DFT results

Calculations on trigonal NaTlZn2P2 [P-3m1] with PET-OMat-S (machine-learned potential) yield an E_f of -0.27 eV per atom.
With vdW-DF2, we obtain for monoclinic HfNb2TiO8 [P2/m] (remark: doubtful: it includes the strain energy of another functional's geometry) an E_f of -3.25 eV per atom.
With HISS, we obtain for tetragonal ZrSiC2 [P-4m2] an atomic volume of 13.1 Å³ per atom.
Calculations on hexagonal Nb2Ti3N5 [P-6m2] (fixed Nb2Mo3N5 cell) with r2SCAN yield a mean density of states in a window of roughly ±0.2 eV centred on EF of 0.229 states/eV per atom, a degree of spin polarisation around EF of -69.27 % and a maximum atom-resolved spin moment of 0.715 μ_B.
With r2SCAN, we obtain for orthorhombic GaAlSbAs [Pmm2] a density ρ of 4.695 g/cm^3, a nearest-neighbor distance averaged over all atoms of 2.530 Å, an a-axis lattice constant of 4.184 Å, a b of 4.189 Å, a c-axis length of 5.921 Å and an average distance from the Sb site to its 4 nearest neighbors of 2.628 Å.
Calculations on cubic Zn6NAsBi2 [Fm-3m] with LDA yield a mean density of states in a window of roughly ±0.2 eV centred on EF of 0.461 states/eV per atom.
With PBEsol, we obtain for tetragonal ScTiHf2Pd12 [I4/mmm] an atomic volume of 15.1 Å³ per atom.
With LDA, we obtain for orthorhombic AlSeCl [Pmmn] (under an applied pressure of 0.5 GPa) a calculated direct band gap of 1.351 eV.